Crystal & Space group & Functional & Mean Bader atomic volume of thallium [Å3] & Mean Bader atomic volume of silver [Å3] & Mean Bader atomic volume of technetium [Å3] & Mean Bader atomic volume of chlorine [Å3] \\
\hline
TlAgTcCl₆ & #163 & r2SCAN+rVV10 & 31.5 & 20.0 & 12.5 & 30.3 \\